Calculated properties

SiO2 on the polar faces of 4H-SiC (model 4), regular C-C bond with added 2 F (charge -2; 0.2 Å into the amorphous SiO2 from the interface at the Si face (0001) of 4H-SiC; nearest its centre are H at 0.6 Å, C at 1.2 Å and F at 1.4 Å) in a stack
functional: PBEsol on HSE06 geometries
remark: atoms' shifts narrowly missed their lab check; one small model of the interface; the passivant doesn't stay bonded at the defect
initial-state shift in the 1s binding energy of one carbon atom caused by the defect centered 1.2 Å away: -1.26 eV
initial-state shift in the 1s binding energy of one carbon atom caused by the defect centered 2.0 Å away: -0.96 eV
initial-state shift in the 1s binding energy of one carbon atom caused by the defect centered 2.1 Å away: -1.07 eV
initial-state shift in the 2p binding energy of one silicon atom caused by the defect centered 2.6 Å away: -0.74 eV
initial-state shift in the 1s binding energy of one carbon atom caused by the defect centered 2.6 Å away: -1.03 eV
initial-state shift in the 2p binding energy of one silicon atom caused by the defect centered 2.7 Å away: -0.73 eV